Simulation summary

At the transition-state theory on PBE0-D3(BJ) level, the gas-phase reaction WH6 + NH3 → WH5(NH2) + H2 (remark: not checked against measurements; the reactants first form a complex; the barrier from the reactants' complex may be much higher) shows a log10(k_obs/s⁻¹) under pseudo-first-order conditions, 100 Pa co-reactant, 200 °C of 4.2, a log10(k_obs/s⁻¹) under pseudo-first-order conditions, 100 Pa co-reactant, 300 °C of 4.0 and a log10(k_obs/s⁻¹) under pseudo-first-order conditions, 100 Pa co-reactant, 400 °C of 3.9.
According to HSE06 on r2SCAN geometries, an O atom (bonded to 2 In and 1 Ga; 2.80 Å from the defect) at interstitial H (charge +1; as a hydroxyl; nearest metals Zn at 2.3 Å, In at 2.5 Å, Zn at 2.6 Å, In at 2.7 Å and Zn at 3.2 Å) in amorphous oxide with a metal composition of In:Ga:Zn = 1:1:2 (remark: such values missed their lab check; a learned potential made the glass) has a ¹⁷O quadrupolar coupling constant C_Q of 5.85 MHz.
According to r2SCAN+rVV10, polar orthorhombic (Pca21) HfO2 with Al on 6.25% of the cation sites and compensating vacancies on 1.56% of the O sites (biaxially strained (-1%) (111) film, single Hf30Al2O63 SQS, coherent polarization reversal, O-crossing path through Pbcm (cation planes traversed)) (remark: not checked against measurements) has a polarisation switching barrier of 147.2 meV per formula unit, a ΔE between final and initial polarization states, E_final − E_initial, with dopants kept on their original sites of 10.7 meV per formula unit, a Ps along c (ΔP/2) of 71.6 μC cm⁻² and an OOP spontaneous polarization of 42.3 μC cm⁻².
At the LAK on r2SCAN geometries level, an O atom (bonded to 4 In at 2.14 to 2.28 Å) (the 3rd highest in coupling of 3 such) in amorphous ternary oxide containing indium and zinc in a mole ratio of 2 to 1 (sample 1, generated by quenching, no defect introduced) (remark: such values missed their lab check; a learned potential made the glass) shows a ¹⁷O quadrupolar coupling constant C_Q of -1.83 MHz.
According to transition-state theory on optB88-vdW//r2SCAN+rVV10 (no better than guessing on published processes), the initial uptake of triethylaluminium after the inhibitor (dimethylamino)trimethylsilane (100 Pa; a layer with a one-molecule gap in each cell wherever it stays) on bare Ru(0001) versus amorphous SiO2 with 4.1 OH per nm² (precursor at 10 Pa) (remark: r2SCAN+rVV10 missed its lab check on sticking probabilities; first steps on ideal surfaces, not a film's selectivity; one patch of a glass that a learned potential made; the slab has a lower form; this approach missed its lab check on selectivity; uptake on Ru(0001) may be too high; uptake on SiO2 may be too high) has a lg of the substrate-to-substrate uptake rate ratio, Ru(0001) divided by SiO2, T = 150 °C of 0.7 and a lg of the substrate-to-substrate uptake rate ratio, Ru(0001) divided by SiO2, T = 250 °C of 1.7.
At the detailed balance with unit sticking on r2SCAN+rVV10//rev-vdW-DF2 level, MoF6 adsorbed on Si-terminated t-MoSi2(112) (remark: the same calculation in rev-vdW-DF2 missed its lab check on binding energies) shows a log10 k_des (s⁻¹) at 200 °C of -18.1, a log10 k_des (s⁻¹) at 300 °C of -12.4 and a log10 k_des (s⁻¹) at 400 °C of -8.4.
At the LC-ωPBE-D3(BJ)/SMD//B3LYP-D4 level, the acidic hydrolysis of the SiC or SiCO cluster model Si(CH2SiH3)2(OH)-CH2SiH3 at its Si–C bond by H3O⁺ in the aqueous phase (dissociative route in 1 M etchant with 3 extra explicit solvent waters) (remark: this method missed its lab check; in ωB97M-V/SMD it lies below a neighboring minimum, so is no barrier from that side; probably too high, as the hydronium must stay beside the bond) shows a ΔG of TS2 vs. separated reactants (Si–C cleavage + H transfer, 25 °C) of 139.6 kJ/mol and a free energy of the third activated complex (H transfer) relative to the sum of the individual reactant free energies at 25 °C of 123.9 kJ/mol.
At the PBEsol on r2SCAN+rVV10 geometries level, a freestanding ZrO2 membrane with (-111) faces and 5 cation layers, derived from the monoclinic P21/c polymorph (surface loading of 3 NH3 for every 44 Å² of each face) (remark: not checked against measurements; sensitive to the arrangement of H) shows an abs(E_vac(top face) − E_vac(bottom face)) of 0.00 eV.
According to HSE06 (partly with r2SCAN force constants) + T-matrix and Boltzmann transport, O-site As (As_O) in beta-gallia in C2/m, No. 12 (defect of charge +1 on the threefold O site shared by two Ga-centered tetrahedra, ignoring phonon scattering by free carriers, mean over all directions) (remark: the same calculation in r2SCAN missed its lab check on dopants that give free carriers; the defect's scattering is probably a little low) has a defect concentration for a 10% reduction in lattice thermal conductivity at 300 K of 3.1e+19 per cm³ and a defect concentration for a 50% reduction in lattice thermal conductivity at 300 K of 5.9e+20 per cm³.
According to DD-r2SCAN, Li at an interstitial site (Li_i) in dicopper oxide in Pn-3m, No. 224 (at the energy minimum of the migration path) (remark: not checked against measurements) has a trace of the relaxation volume tensor for q = +1, EF at the VBM of -6.1 Å³ and a relaxation volume (charge state +1, electron reservoir at the CBM) of -2.7 Å³.
According to ωB97M-V//ωB97X-D3(BJ), O⁻ formation from gas-phase RuO by electron attachment with loss of atomic Ru (remark: not checked against measurements; an atom's spin-orbit lowering may be too small) has a 0 K thermochemical threshold energy of 3.19 eV.
At the HSE06 on r2SCAN geometries level, a Zn atom (bonded to 4 O; 3.75 Å from the defect) at an O vacancy (charge +2; the missing O was bonded to 1 In and 3 Zn; nearest metals Zn at 1.8 Å, Zn at 2.4 Å, Zn at 2.5 Å, Zn at 2.9 Å and In at 3.2 Å) in amorphous oxide with a metal composition of In:Ga:Zn = 5:1:6 (remark: such values missed their lab check; a learned potential made the glass) shows a ⁶⁷Zn quadrupolar coupling constant C_Q of 13.6 MHz.
According to HSE06 (partly with r2SCAN force constants) + T-matrix and Boltzmann transport, Hf-site Fe (Fe_Hf) in monoclinic hafnium dioxide in P21/c, No. 14 (1 × 10^20 defects per cm^3, each with charge -1 and 5 unpaired electrons, no phonon scattering by free carriers) (remark: the same calculation in r2SCAN missed its lab check on dopants that give free carriers; the defect's scattering is probably a little low; leaves out scattering by the defect's spin or reorientation; the host's anharmonic force constants fit less well than usual) has a defect contribution to the mean phonon scattering rate at 1.5 THz of 4.0 ns⁻¹, a defect contribution to the mean phonon scattering rate at 2 THz of 16 ns⁻¹, a defect contribution to the mean phonon scattering rate at 3 THz of 34 ns⁻¹, a defect contribution to the mean phonon scattering rate at 4 THz of 35 ns⁻¹, a defect contribution to the mean phonon scattering rate at 6 THz of 40 ns⁻¹ and a defect contribution to the mean phonon scattering rate at 8 THz of 77 ns⁻¹.
According to PBEsol ΔSCF on r2SCAN+rVV10 geometries, a Ta atom (bonded to 5 Cl, and to O of the surface) of intact adsorbed TaCl5 on Ru(0001), with a quarter layer of O in hcp hollows (2×2) (coverage 0.99 per nm²) (remark: not checked against measurements; less sure for a transition metal in a compound) has a Ta 4f7/2 binding energy shift relative to Ta bonded to 5 Cl in gas-phase TaCl5, with the work function of the adsorbate-free surface added of -3.56 eV.
According to HSE06 on r2SCAN geometries, a Ga atom (bonded to 4 O at 1.82 to 1.89 Å) in low-density amorphous InGaZnO4 (5.24 g/cm³) (sample 8, generated by quenching, no defect introduced) (remark: such values missed their lab check; a learned potential made the glass) has a ⁷¹Ga QCC (C_Q) of 11.8 MHz.
At the ωB97M-V//ωB97X-D3(BJ) level, gaseous BMe(NMe2)2 (name: bis(dimethylamino)(methyl)borane) shows an IE_v of 7.72 eV.
At the rev-vdW-DF2 level, the reaction Ru(CH3C(CH2)C(CH2)CH2)(CO)3* → Ru(CO)3* + CH3C(CH2)C(CH2)CH2* on Ru/Si-terminated CsCl-type RuSi(110) (remark: this method missed its lab check) shows an energy barrier for the surface reaction from the adsorbed initial state of 0.81 eV.
At the r2SCAN with HSE06 band edges level, N-site Si (Si_N) in YAl3N4 in Cm, No. 8 (chemically ordered alloy, host site 2a with 4-fold Al coordination, d_avg = 2.02 Å, in the growth limit that most favors the defect, μ_Si = -0.2 eV and μ_N = -2.3 eV vs. the elements) (remark: a lower state may be missing; the host itself is unstable; the chemical potentials are unsure; not checked against measurements) shows an E_f(q = +2, EF = E_VBM) of -1.36 eV, an E_f(q = 0, EF = E_VBM) of 2.14 eV and an E_f(q = -1, EF = E_VBM) of 4.26 eV.
According to r2SCAN+rVV10, one Al atom on substrate-free monolayer 1H-MoTe2 with one vacant Mo site (as adsorbed) (remark: this method missed its lab check) has an absolute out-of-plane displacement from the sheet mid-plane of 0.00 Å.
At the RPBE level, a single Ru adatom on two layers of pseudomorphic Pt on Ir(111) (remark: the same calculation in r2SCAN+rVV10 missed its lab check on metal adatoms; the added element's arrangement is assumed) shows an adsorption energy referenced to the isolated gas-phase atom (negative if bound) of -3.597 eV.
According to PBE0-D3(BJ)//ωB97X-D3(BJ), O⁻ production by DEA to gas-phase Ir(O)H2 with IrH2 as the neutral fragment (remark: not checked against measurements) has a 0 K thermochemical threshold energy of 3.11 eV.
At the HSE06 on r2SCAN geometries level, an In atom (neighbours O at 2.07, 2.11, 2.21, 2.27, 2.35 and 2.58 Å; nearest metal Zn at 3.04 Å; 5.05 Å from the defect) at an O vacancy holding one H (charge 0; as H on metal; the missing O was bonded to 1 In, 1 Ga and 1 Zn; nearest metals Ga at 1.8 Å, Zn at 1.9 Å, In at 2.7 Å, Zn at 3.0 Å and Zn at 3.3 Å) in amorphous oxide with a metal composition of In:Ga:Zn = 2:1:2 (remark: a learned potential made the glass; it may ionize in a larger cell; this form is never the stable one in HSE06) shows an integrated s spin density within the atom's PAW sphere of 0.003 electrons, an atomic p spin population (PAW sphere) of 0.002 electrons and a d contribution to the atomic spin moment inside the PAW sphere of 0.001 electrons.
At the r2SCAN on r2SCAN+rVV10 geometries level, a surface Zn atom (bonded to 3 O, and to S of the adsorbate; 1.1 Å below the adsorbate-free surface's top heavy atom) beside reacted H2S (split into SH (on Zn) and H (on O)) on hydroxylated wurtzite ZnO(0001) surface with 5.6 OH per nm² in bridge sites (adsorbed at an areal density of 0.92/nm²) (remark: the slab has an unscreened polarization field; other products may be lower) shows a ground-state Bader charge of Zn of 1.18 e and an atoms-in-molecules (AIM) charge on Zn with the core vacancy present and its charge counted of 1.73 e.
According to LC-ωPBE, an unsaturated bond on Si coordinated by two Si atoms and one Ge atom close to where nitrided SiO2 meets the (110) surface of Si0.75Ge0.25 strained to fit Si (0.6 Å into the Si0.75Ge0.25 from interface 1, total charge 0, reaction: Si• + H2 → Si-H + H) (remark: one path at one site in one model; the released atom ends up bonded, not free; an end point may not be fully relaxed; the path dips below its end; the same calculation in HSE06 missed its lab check) has a relative energy of the final state (zero: separated neutral dangling bond and H2 gas molecule) of 0.70 eV.
At the PBEsol (partly with r2SCAN force constants) + T-matrix and Boltzmann transport level, the N vacancy in wurtzite aluminium nitride in P63mc, No. 186 (q = +1, without phonon-carrier scattering, orientational average) (remark: the same calculation in r2SCAN missed its lab check on dopants that give free carriers; the defect's scattering is probably a little low; a lower structure may have been missed; this charge state may not be the stable one) shows a defect concentration for a 10% reduction in lattice thermal conductivity at 300 K of 7.9e+18 per cm³ and a defect concentration for a 50% reduction in lattice thermal conductivity at 300 K of 1.2e+20 per cm³.
According to r2SCAN+rVV10 on rescaled PBEsol geometries, the close-packed B-type step (triangular microfacet) on the (111) surface of copper in Fm-3m, No. 225 (non-reconstructed, one atomic layer in height) (remark: this method missed its lab check) has a formation energy per unit step length extrapolated to the non-interacting step limit from terrace widths between 5.1 and 13.8 Å of 121.8 meV/Å.
According to transition-state theory on optB88-vdW//r2SCAN+rVV10, the reaction Hf(NMe2)4 → C8H23HfN4* + H* (by C-H scission; Hf(NMe2)4 = tetrakis(dimethylamido)hafnium) at a full inhibitor layer of C6H6 (bound by C6H6 → C6H5* + ½ H2; 2.7 per nm²) on clean tungsten (110) surface (10 Pa gas pressure, 1.48 nm² cell) (remark: not checked against measurements; with estimated vibrations) has an Arrhenius activation energy referenced to the adsorbed state at 250 °C of 1.36 eV, a log k (base 10, k in s⁻¹) for the surface reaction from the adsorbed state at 250 °C of -4.6 and a log10 of the reaction probability per surface collision at 250 °C of -14.3.
At the optB88-vdW//rev-vdW-DF2 level, scission of chemisorbed Ta(CH3O) into adsorbed Ta and adsorbed CH3O on Al-terminated Al3Ta(110) (remark: this method puts whole depositions too far uphill) shows a ΔrE for separately adsorbed species of 0.54 eV.
According to RPBE//r2SCAN+rVV10, the etch step (*O)2GeF2 + HF(g) → (*O)GeF3 + *OH (HF breaking the Ge-O back bond; once the site has reacted with 1 HF; Ge in place of the reacting Si atom) on hydroxylated (101) face of α-cristobalite (SiO2) bearing 4.9 Q³ silanols per nm² (simulation cell of 1.63 nm²) (remark: not checked against measurements) has an E_ads of the reactant (negative if bound) of -0.32 eV and an energy of reaction (infinitely separated reactants to product) of 0.09 eV.
According to r2SCAN+rVV10, HF on the bare (111) surface of bixbyite Y2O3 (coverage 0.52 per nm², reacted: split into F (on Y) and H (on O), 1 F-H bond opened) has an adsorbate Bader charge (all original atoms) of -0.29 e and a vacuum level shift upon adsorption of -0.14 eV.
At the r2SCAN+rVV10//rev-vdW-DF2 level, the reaction Ru(C6H6)* → Ru(cyclo[CCHCHCHCHCH])* + H* on Al-terminated RuAl(100) (remark: the same calculation in rev-vdW-DF2 missed its lab check) shows an energy barrier for the surface reaction from the adsorbed initial state of 2.41 eV.
At the ωB97M-V/SMD//B3LYP-D4 level, the reaction intermediate for Si–O bond cleavage by HF2⁻ in the SiO2 cluster model Si(OH)3-OSiH3 in aqueous solution (3 further explicit waters, etchant at 1 mol/L, associative path; at this point: adduct) shows a Wiberg bond index (WBI) for the Si-O bond to the departing group of 0.57, a central Si atomic charge (IAO) of 1.90 e, an IAO charge on the leaving O of -1.05 e and a Wiberg index of the Si–F bond just formed of 0.47.